Rh-Pt-Ag compound RhPtAg (space group P2/c, No. 13), superlattice period 2 + 2 by DFT-PBEsol => elastic Debye temperature 308.3 K
Ba2HFI2 (space group P-4m2), 1 + 1 superlattice by PET-MAD-S 1.6 (machine-learned potential) => elastic Debye temperature 186.5 K
Ni-Au compound Ni₃Au (space group C2/m, No. 12) by MACE-MPA-0 (machine-learned potential) => elastic Debye temperature 331.5 K
Mo-Ni-Pt compound Mo₂NiPt (space group Pmm2, No. 25), superlattice period 1 + 1 by EAM (force field) => elastic Debye temperature 157.3 K